Simulation summary

| Crystal | Symmetry | Case | Method | Remark | Result |
|---|---|---|---|---|---|
| orthorhombic LaYO₃(0 0 1) slab | - | 8.8 Å thick film | WC | - | computed minimum vertical band gap 3.630 eV |
| Nb3VAu2 | Amm2 | - | optB88-vdW | doubtful: it includes the strain energy of another functional's geometry | energy of mixing ΔE_mix (reference states: Nb₂Au and V₂Au, both in space group Fmmm) 18.36 meV per atom |